Calculated properties

| compound | case | theory | remark | bond length r(Li–Pt) at the defect centre (64-site cell, one-point Brillouin-zone sampling) [Å] |
|---|---|---|---|---|
| elemental silicon-I | substitutional platinum dopant neighboring a lithium interstitial defect, q = -1, point group Cs | RPBE at r²SCAN's lattice | the ground state's spin is unsure | 2.453 |